DFT results

An O atom (bonded to 1 In, 1 Ga and 2 Zn; 3.86 Å from the defect) at interstitial H (charge -1; as H on metal; nearest metals Zn at 1.6 Å, In at 1.8 Å, Ga at 2.5 Å, Zn at 3.0 Å and In at 3.2 Å) in amorphous InGaZnO₄ generated with a cooling rate of 270 K/ps was studied in LAK on r²SCAN geometries (remark: such values missed their lab check; a learned potential made the glass; usually not the lowest form at this charge), where its NQCC C_Q for ¹⁷O equals -2.07 MHz.